| formula | space group | system | theory | remark | result | observed |
|---|---|---|---|---|---|---|
| ordered Ba₀.₅Sr₀.₅HfO₃ | P4/mmm, no. 123 | - | PBEsol | doubtful | direction-averaged hole mass m_h (harmonic mean) 1.245 m_e | - |
| Ba₃ZrTi₂O₉ | P4/mmm, no. 123 | (001) plane strained biaxially by -2.4% | PBEsol | - | direction-averaged hole mass m_h (harmonic mean) 1.270 m_e; energy relative to the unstrained structure 19.03 meV atom⁻¹; average in-plane stress (σ_xx + σ_yy)/2 (tensile > 0) -9.751 GPa | - |
| GaAlO₃ | Cm, no. 8 | uniaxial [001] strain of +3% | PBEsol | - | direction-averaged hole mass m_h (harmonic mean) 3.193 m_e; energy relative to the unstrained structure 6.347 meV atom⁻¹; uniaxial tensile stress (negative in compression) 6.856 GPa | - |
| ordered Ba₀.₅Sr₀.₅TiO₃ | Cmmm, no. 65 | cell parameters taken from BaSrHf₂O₆ | PBE | doubtful | direction-averaged hole mass m_h (harmonic mean) 1.330 m_e | - |
| Cs₂N₂O₃S₃ | Pm, no. 6 | - | revPBE | doubtful | direction-averaged hole mass m_h (harmonic mean) 8.751 m_e | - |
| CuPt-ordered In₀.₅Ga₀.₅P | R3m, no. 160 | (0001) plane strained biaxially by -1.5% | PBE+D3(BJ) | - | direction-averaged hole mass m_h (harmonic mean) 0.170 m_e; energy relative to the unstrained structure 4.985 meV atom⁻¹; average in-plane stress (σ_xx + σ_yy)/2 (tensile > 0) -2.369 GPa | - |
| GaN | P6₃/mmc, no. 194 | under an applied pressure of 1.5 GPa | r²SCAN+rVV10 | - | direction-averaged hole mass m_h (harmonic mean) 1.580 m_e | GaN (phase not stated) at ambient pressure: hole mass 0.6 m_e (4 K) |
| BeCd₄Zn₃Te₈ | Pm, no. 6 | (100) plane strained biaxially by +1% | PBE+D3(BJ) | - | direction-averaged hole mass m_h (harmonic mean) 0.274 m_e | - |
| Zn4S3O | Cm | - | PBE | - | direction-averaged hole mass m_h (harmonic mean) 0.400 m_e | - |
| GaAl₅PSb₄As | Pm, no. 6 | - | PBE | - | direction-averaged hole mass m_h (harmonic mean) 0.159 m_e | - |
| ordered Ge₀.₅Si₀.₅O₂ | Cmmm, no. 65 | uniaxial [100] strain of +3% | GLLB-SC | - | direction-averaged hole mass m_h (harmonic mean) 1.500 m_e | - |
| AlB₂N₃ | Imm2, no. 44 | under +0.75% shear between [010] and [001] | PBE+D3(BJ) | - | direction-averaged hole mass m_h (harmonic mean) 0.752 m_e | - |
| ZrSiC₂ | P3m1, no. 156 | P3m1-type order, 38% pairs of dissimilar atoms | PBE | - | direction-averaged hole mass m_h (harmonic mean) 0.484 m_e | - |
| AuAsP2Se7 | C2 | - | PBEsol | - | direction-averaged hole mass m_h (harmonic mean) 0.839 m_e | - |
| K₂HfF₆ | C2/c, no. 15 | - | PBEsol | doubtful | direction-averaged hole mass m_h (harmonic mean) 7.617 m_e | - |
| Pb₃ZrTi₂O₉ | P4mm, no. 99 | (001) plane strained biaxially by -0.75% | PBE | - | direction-averaged hole mass m_h (harmonic mean) 0.621 m_e; energy relative to the unstrained structure 0.407 meV atom⁻¹; average in-plane stress (σ_xx + σ_yy)/2 (tensile > 0) -0.818 GPa | - |